Calculated properties

Crystal; Symmetry; System; Functional; Remark; Result
Ag5Te2Cl; C2/m; cell parameters taken from Ag5Se2Cl; r²SCAN; -; electron band mass 0.19 mₑ
Mn2HgS2Te; I-4m2; -; LDA; not the ground state; "DOS near EF (about ±0.2 eV) 0.574 states/eV per atom; spin polarization ratio near the Fermi energy -46.71 %; largest local spin magnetic moment μ_spin 3.979 μ_B"
La2Y3ScS9; P3m1; -; M06-HF; -; theoretical direct gap Eg,dir 6.850 eV
Mg3HfTi2Cu6; Cmmm; -; HSE; -; net spin moment 0.18 μB/atom
CuMn2Se4; Fd-3m; tetrahedral spin order; GGA-PBEsol; -; mean distance to the closest neighbouring atom 2.366 Å
InYGa; P-62m; -; r²SCAN; -; ΔEf -0.61 eV per atom
NiCu2Mn2O6; R3; -; TM; -; net spin moment 0.18 μB/atom
AlYCu2; Fm-3m; -; GGA-PBEsol; -; "crystallographic density Dx 6.215 g/cm³; mean distance to the closest neighbouring atom 2.763 Å; length of lattice vector a 6.380 Å; avg. NN distance at the Cu site (8 neighbors) 2.763 Å"
Pb2MgSi2O7; P-42_1m; -; r²SCAN; -; incompressibility 81 GPa
NbMoW5; Cm; -1.5% isotropic strain within the (001) plane; r²SCAN; -; cell volume per atom 15.9 Å³/atom
ordered Mg0.75Zn0.25Sn0.5Si0.5O3; P1; -; LAK; doubtful: the cell isn't fully relaxed; ΔEf -2.54 eV per atom
CoPtPd2; I-4m2; cell parameters taken from CoPtNi2; GGA-PBEsol; -; "DOS near EF (about ±0.2 eV) 1.014 states/eV per atom; average band velocity magnitude at EF 3.637 10⁵ m/s; spin polarization ratio near the Fermi energy -16.58 %; largest local spin magnetic moment μ_spin 1.767 μ_B"